[ωB97M-V//r2SCAN+rVV10] methylated amorphous SiO2 (a model of SiOCH), with 2.8 Si-CH3 and 1.4 OH per nm², inhibitor layer of butylamine (bound by BuNH2 + OH* → C4H10N* + H2O), 1.45 nm² cell (remark: r2SCAN+rVV10 missed its lab check on layers' densities and losses; another form might fill its gaps; one patch of a glass that a learned potential made; the slab may have a lower form; this layer may not form): saturation coverage (until sites run out or further molecules gain over 0.6 eV less than the first) = 0.7 molecules per nm²
[rev-vdW-DF2] (111) face of bare copper, ordered monolayer of the amine C6H7N (R-NH2 → RNH2*, R = phenyl) (remark: this kind of calculation missed its lab check; at one density or more, not every molecule is bonded to the surface): packing density with the lowest energy per molecule (out of 3.64, 4.55 and 5.21) = 3.64 molecules/nm²
[r2SCAN-D4//ωB97X-D3(BJ)] gas-phase oxidative addition of HI to Co(CO)3 to form CoHI(CO)3 (remark: the same calculation in ωB97M-V missed its lab check on transition metals' reaction enthalpies; the path may end in a higher isomer of the product): reaction enthalpy at 298 K = -103.3 kJ/mol
[HSE06 (partly with r2SCAN force constants) + T-matrix and Boltzmann transport] cubic In2O3, substitutional P impurity at the In site (P_In), indium site of C2 point symmetry, charge q = +2, scattering from mobile carriers omitted (remark: the same calculation in r2SCAN missed its lab check on dopants that give free carriers; the defect's scattering is probably a little low): lattice thermal conductivity at 300 K (1e17 defects/cm³) = 12.7 W/(m K), lattice thermal conductivity at 300 K (1e18 defects/cm³) = 12.6 W/(m K), lattice thermal conductivity at 300 K (1e19 defects/cm³) = 11.7 W/(m K), lattice thermal conductivity at 300 K (1e20 defects/cm³) = 8.06 W/(m K)
[DFT-r2SCAN] a-InGaZnO4 (low density, 5.24 g/cc), Zn atom (bonded to 4 O; 3.81 Å from the defect) at an O vacancy (charge +2; the missing O was bonded to 1 In, 1 Ga and 1 Zn; nearest metals Zn at 2.2 Å, Ga at 3.0 Å, Zn at 3.4 Å, In at 3.4 Å and Zn at 3.4 Å) (remark: such values missed their lab check; a learned potential made the glass; the structure isn't a minimum in HSE06; includes a lasting rearrangement of the glass; the sign means little, as η is near 1): quadrupole coupling C_Q of ⁶⁷Zn = -18.0 MHz, field-gradient asymmetry η = 0.96
[transition-state theory on rev-vdW-DF2//r2SCAN+rVV10] NH2/NH-terminated amorphous Si3N4 (4.3 NH2/nm², 4.3 NH/nm²), reaction N-H* + benzaldehyde → N-(benzaldehyde·H)*, 1.16 nm² slab cell, gas phase at 10 Pa (remark: this method missed its lab check on sticking probabilities; its edge-sharing tetrahedra may be unusually reactive; one patch of a glass that a learned potential made; the product can fall back, so it assumes a further step that takes 1 s; the slab has a lower form): log10 of the net rate per site in s⁻¹, ignoring competing reactions (150 °C) = -6.6, log10 of the net rate per site in s⁻¹, ignoring competing reactions (250 °C) = -7.8, log10 of the net rate per site in s⁻¹, ignoring competing reactions (350 °C) = -8.9, log10 of the net rate per site in s⁻¹, ignoring competing reactions (450 °C) = -9.8
[ωB97M-V/SMD//B3LYP-D4] neutral Zr–O bond hydrolysis in ZrF3–OZr(OH)3 (ZrO2 cluster model) in water, hydrolysis in pure H₂O, 3 explicit waters in addition to the reactants (remark: this method missed its lab check; the change with temperature is unreliable; the metal has fewer neighbors than in many solids, so may react far more easily than its film; the metal may hold too few waters; ωB97M-V's barriers on metals are below measured ones; forms with a further bridge, which can be much lower, were left out): Gibbs energy barrier at 80 °C (largest rise from the reactants or any minimum reached first) = 45.4 kJ/mol, log10 of the Eyring rate per bond in s⁻¹ (80 °C, in pure water) = 6.2, Gibbs energy barrier at 160 °C (largest rise from the reactants or any minimum reached first) = 46.6 kJ/mol, log10 of the Eyring rate per bond in s⁻¹ (160 °C, in pure water) = 7.3
[optB88-vdW//rev-vdW-DF2] dissociation step *Al(CH3)3 → *Al(CH3)2 + *CH3 on the (111) facet of Rh (remark: this method puts whole depositions too far uphill): reaction energy (each species adsorbed separately) = -0.15 eV
[DD-PBE0] peroxide O-O dimer (self-trapped holes, defect charge +2) in amorphous In-Ga-O (2:1 In:Ga), on atoms up to a few Å from a valence-band-edge O atom initially bound to Ga at 1.81 Å and to In at 2.08 and 2.14 Å (remark: a learned potential made the glass; not checked against measurements, and a related check on crystals missed; a single hole may be bound too weakly; one site in one model): effective correlation energy U = -1.16 eV
[PBEsol + non-self-consistent spin-orbit coupling on rescaled r2SCAN geometries] TaN in P-6m2, No. 187, unsupported 1.27-nm-thick nanosheet with (10-10) faces, made, 10 atomic layers thick, inequivalent surfaces, Ta termination on top, current in the [0001] direction at 300 K (remark: not checked against measurements; a slightly lower magnetic state may exist): ballistic conductance per width (Fermi level shifted by -0.2 eV) = 8.30 G₀/nm, ballistic conductance per width (Fermi level shifted by -0.1 eV) = 7.87 G₀/nm, ballistic conductance per width (Fermi level shifted by +0.1 eV) = 4.92 G₀/nm, ballistic conductance per width (Fermi level shifted by +0.2 eV) = 4.39 G₀/nm
[rev-vdW-DF2] the reaction CH3NCH2* → CH3NCH* + H* on Al/Ni-terminated NiAl(110) (remark: not checked against measurements): reaction energy (each species adsorbed separately) = -0.13 eV
[DFT-PBEsol] single Ag adatom at a close-packed step of Mo(110) (remark: the same calculation in r2SCAN+rVV10 missed its lab check on metal adatoms): adsorption energy at the step's foot, from the free atom (negative if bound) = -3.457 eV
[r2SCAN+rVV10] vacuum-separated ZrO2 (-101) slab containing 8 cation layers and constructed from the monoclinic structure (space group P21/c), bare 2×1 slab (remark: not checked against measurements): spacing between cation layers 1 and 2 (counted from the surface, mean of both faces) = 1.739 Å, spacing between cation layers 2 and 3 (counted from the surface, mean of both faces) = 1.867 Å, spacing between cation layers 3 and 4 (counted from the surface, mean of both faces) = 2.008 Å, spacing between cation layers 4 and 5 (counted from the surface, mean of both faces) = 1.913 Å
[ωB97X-D3(BJ)] gaseous Hf(MeCp)Me, name: methyl(methylcyclopentadienyl)hafnium: zero-point energy = 3.951 eV
[LC-ωPBE-D3(BJ)/SMD//B3LYP-D4] Si–O bond cleavage in Si(OSiH3)(OH)2-OSiH3 (SiO2 cluster model) by HF with HCl in aqueous solution, microsolvated by 3 additional H2O, c(preassociated etchant) = 1 mol/L, associative path (remark: this method missed its lab check): Gibbs energy of the reactant complex relative to the separated reactants (25 °C) = 15.7 kJ/mol, Gibbs energy of the first transition state relative to the separated reactants (Si-F forms and 3 H transfers, 25 °C) = 64.2 kJ/mol, Gibbs energy of the first intermediate relative to the separated reactants (adduct, 25 °C) = 28.7 kJ/mol, Gibbs energy of the second intermediate relative to the separated reactants (adduct, 25 °C) = 42.1 kJ/mol, Gibbs energy of the third intermediate relative to the separated reactants (adduct, 25 °C) = 40.4 kJ/mol, Gibbs energy of the fourth transition state relative to the separated reactants (Si-O breaks, 25 °C) = 43.8 kJ/mol
[DD-PBE0 on HSE06 geometries] rutile GeO2, vacant Ge site (Va_Ge), charge -2, spin 1, about Ci symmetry, nucleus: Ge with 6 O at 1.74 to 1.96 Å, 1.9 Å from the atom with the most spin, mean of 2 alike: quadrupole coupling eQVzz/h of ⁷³Ge = 35.8 MHz, net spin on the atom (in its Voronoi cell) = -0.007 electrons
[transition-state theory on rev-vdW-DF2//r2SCAN+rVV10] Cu2O(100) with 5.6 bridging OH per 100 Å² (model for the native oxide on copper), reaction Ru(EtCp)2 → C14H17Ru* + H* (by C-H scission, and then H2O leaves to the gas; Ru(EtCp)2 = bis(ethylcyclopentadienyl)ruthenium) at a full inhibitor layer of (dimethylamino)trimethylsilane (bound by SiMe3(NMe2) + H* → SiC3H9* + C2H7N; 2.8 per nm²), less one molecule per cell,, 1.43 nm² slab cell, gas phase at 10 Pa (remark: not checked against measurements; from a constrained structure, not a true saddle; the highest top is that of the by-product's leaving; the true top may be higher; with estimated vibrations): log10 of the net rate per site in s⁻¹, ignoring competing reactions (150 °C) = -13.5, log10 of the net rate per site in s⁻¹, ignoring competing reactions (250 °C) = -11.2, log10 of the net rate per site in s⁻¹, ignoring competing reactions (350 °C) = -9.6
[LAK on r2SCAN geometries] amorphous In-Ga-Zn-O (In:Ga:Zn = 2:1:1), Ga atom (bonded to 4 O at 1.83 to 1.92 Å), quenched, defect-free, sample ID 7 (remark: such values missed their lab check; a learned potential made the glass): quadrupole coupling C_Q of ⁷¹Ga = 23.8 MHz
[ωB97M-V//PBE0-D3(BJ)] gas-phase reaction SnH2(NMe2)2 → SnH(NMe2)2 + H: bond dissociation enthalpy at 298 K = 295.8 kJ/mol, Gibbs energy of reaction at 298 K and 1 bar = 259 kJ/mol, Gibbs energy of reaction at 500 K and 1 bar = 233 kJ/mol, Gibbs energy of reaction at 700 K and 1 bar = 207 kJ/mol
[harmonic transition-state theory on r2SCAN+rVV10//rev-vdW-DF2] elementary step CHOH* → COH* + H* on the Si-terminated (011) surface of PtSi (axes b < a < c) (remark: the same calculation in rev-vdW-DF2 missed its lab check on barriers): log10 of the forward rate constant in s⁻¹ (200 °C) = -2.6, log10 of the forward rate constant in s⁻¹ (300 °C) = 0.1, log10 of the forward rate constant in s⁻¹ (400 °C) = 2.0
[HSE06 + Boltzmann transport with a constant mean free path] SrIrP in P2_13, No. 198, structure optimized with r2SCAN (remark: the same calculation in r2SCAN missed its lab check): apparent carrier density from the size of the mean Hall coefficient at 295 K = 0.633 ×10²² cm⁻³, Hall mobility at 295 K per nm of mean free path = 2.58 cm²/(V s)
[HSE06 on r2SCAN geometries] amorphous In-Zn oxide (In:Zn = 5:1), O vacancy (charge +1; the missing O was bonded to 3 In; nearest metals In at 2.1 Å, In at 2.5 Å, In at 2.6 Å, In at 3.1 Å and In at 3.3 Å) (remark: not checked against measurements; a learned potential made the glass; it may ionize in a larger cell; this form is never the stable one in HSE06): standard deviation of the whole ESR pattern from In, Ga and H hyperfine splittings = 391.9 mT, standard deviation of the whole ESR pattern from In, Ga and H hyperfine splittings (without the nucleus that adds most) = 43.7 mT, participation ratio of the spin (as a share of a cell of about 170 atoms) = 0.045
[rev-vdW-DF2] a 3-atom Ru cluster on monolayer MoS2, lowest form found, unreacted with the surface (remark: the same calculation in r2SCAN+rVV10 missed its lab check): binding energy per atom against isolated adatoms (positive if bound) = 1.03 eV, energy per atom relative to the bulk metal = 2.94 eV, binding energy per atom against free atoms (positive if bound) = 4.22 eV
[DFT-r2SCAN] tetragonal Hf0.5Zr0.5O2:Al,P (P42/nmc, 9.38% Al and 9.38% P relative to all cations), unstressed, disorder represented by a single Hf13Zr13Al3P3O64 quasirandom cell (remark: not checked against measurements; the tetragonal cell is distorted, and is tetragonal only on average): mean optical permittivity = 4.55
[r2SCAN with half a core hole] amorphous In-Ga-Zn-O (In:Ga:Zn = 1:1:4), O atom (neighbours Zn at 2.01 Å (which has 4 O), Zn at 2.02 Å (4 O), Zn at 2.05 Å (4 O), Zn at 2.07 Å (4 O); 1.93 Å from the defect) at an O vacancy (charge +2; the missing O was bonded to 4 Zn; nearest metals Zn at 2.0 Å, Zn at 2.1 Å, Zn at 2.2 Å, Zn at 2.8 Å and Zn at 3.3 Å), broadening = 1 eV, energy calibrated to expt. ZnO peak (remark: not checked against measurements; a learned potential made the glass): peak cross-section of the O K-edge absorption (1st of 3 peaks) = 1.40 Mb, peak cross-section of the O K-edge absorption (2nd of 3 peaks) = 0.72 Mb, peak cross-section of the O K-edge absorption (3rd of 3 peaks) = 0.68 Mb
[r2SCAN+rVV10] t-Hf0.5Zr0.5O2 (P42/nmc), epitaxially strained to the (011) plane of the polar phase at -2% biaxial strain, in its own lowest-energy orientation, single Hf16Zr16O64 SQS: volume per cation site = 32.76 Å³, mean in-plane stress (positive if tensile) = -4.9 GPa
[PBEsol on r2SCAN+rVV10 geometries] a free-standing (001) film of 6 cation layers cut from tetragonal (P42/nmc) Hf0.5Zr0.5O2, indexed on a 3.6 × 3.6 × 5.2 Å cell, Hf and Zr in alternate planes, bare (remark: not checked against measurements): surface energy (mean of both faces) = 1.40 J/m², energy relative to the bulk monoclinic (P21/c) phase = 478.6 meV per cation, energy of the crystal that it was cut from relative to the bulk monoclinic (P21/c) phase = 106.7 meV per cation, magnitude of the difference between its faces' vacuum levels = 0.00 eV
[DFT-HSE06] Y,Ce-codoped m-Hf0.5Zr0.5O2 (P21/c), 12.5% Y and 6.25% Ce per cation site, compensating V_O on 3.12% of O sites, unstressed, disorder represented by a single Hf13Zr13Y4Ce2O62 quasirandom cell (remark: the monoclinic phase is strongly distorted): mean static permittivity (at fixed strain) = 18.6, lowest principal static permittivity (at fixed strain) = 17.0, middle principal static permittivity (at fixed strain) = 18.4, highest principal static permittivity (at fixed strain) = 20.4
[transition-state theory on HSE06-D3(BJ)//r2SCAN+rVV10] strained Si(001)-2x1:H (−1.5% in-plane, negative for compression), reaction Si3H8(g) + H* → SiH3* + Si2H6(g) (exchange with a surface group; the molecule's Si atom gives one of its own H atoms to the leaving group, and takes the surface's) at a surface Si atom, slab model with a 2.29 nm² lateral cell (remark: not checked against measurements; a higher saddle may lie on the way): log10 of the rate constant of crossing the barrier in s⁻¹ (from the adsorbed state, 800 °C) = 3.8, log10 of the rate constant of crossing the barrier in s⁻¹ (from the adsorbed state, 1000 °C) = 5.3
[ωB97M-V//r2SCAN+rVV10] amorphous MoO3 with 4.1 OH/nm² (model of the native oxide on Mo), inhibitor layer of butanal (bound by butanal → C4H8O*), 1.46 nm² of surface per supercell (remark: r2SCAN+rVV10 missed its lab check on layers' densities and losses; one patch of a glass that a learned potential made; some protons have moved; this layer may not form): saturation coverage (until sites run out or further molecules gain over 0.5 eV less than the first) = 4.8 molecules per nm²
[DFT-PBEsol] wurtzite GaN with Mg on 16.7% of the cation sites and Zr on 16.7% of the cation sites, (0001) film at -2% biaxial strain, one quasi-random Ga32Mg8Zr8N48 cell (remark: the same calculation in r2SCAN+rVV10 missed its lab check): optical permittivity perpendicular to c = 6.22, optical permittivity along c = 6.48
[PBE0-D3(BJ)] gas-phase reaction InH2Cl → InH + HCl (remark: not checked against measurements): reaction enthalpy at 298 K = 128.6 kJ/mol, reaction entropy at 298 K and 1 bar = 118 J/(mol K)